With optB88-vdW on rev-vdW-DF2 geometries, we obtain for an ordered monolayer of the thiol C6H5F9S (R-SH → RS* + ½ H2, R = 1H,1H,2H,2H-perfluorohexyl) on clean Cu(111) (grafting density 2.6 molecules/nm², 1 per simulation cell) (remark: this kind of calculation missed its lab check; without the metal adatoms that real thiolates bind; such changes were mostly too negative; noisy by about 0.05 eV) a change in work function on coating of 0.24 eV.
Calculations on an ordered monolayer of the thiol C10H5F17S (R-SH → RS* + H*, R = 1H,1H,2H,2H-perfluorodecyl, H* on a surface anion) on pristine (0001) face of the α polymorph of Al2O3 (grafting density 2.04 molecules/nm², 2 per simulation cell) with rev-vdW-DF2 (remark: this kind of calculation missed its lab check; such changes were mostly too negative; a surface atom has sunk, which raises the work function, and another form may be as low) yield a change in work function on coating (the step in the vacuum level, with no band bending) of 0.57 eV.